tetragonal Sc₂RuNi (#123) was studied in DFT (LDA), where its ΔE_f equals -0.6 eV atom⁻¹.